Calculated properties

With GGA-PBEsol, we obtain for MgFeRh4Al2 [P4/mmm] a transverse speed of sound in a polycrystal of 3.528 km/s and an elastic Debye temperature of 492.6 K.

With LDA, we obtain for InK₂Br₄Cl [I4mm, tetragonal] a calculated smallest direct gap of 2.448 eV.

With r²SCAN+D3(BJ), we obtain for InSb₄Te₇ [P3̄m1, trigonal] (-0.8% biaxial strain in the (0001) plane) a strain normal to the (0001) plane of 0.863 %.

With PET-OMat-S (machine-learned potential), we obtain for BaCo2Ga2 [I4/mmm] a shear modulus (Hill average) of 27.58 GPa, a Young's modulus (Hill average) of 68.73 GPa, an elastic constant C11 of 113.0 GPa, an elastic constant C12 of 33.13 GPa, an elastic constant C13 of 24.31 GPa and an elastic constant C33 of 50.35 GPa.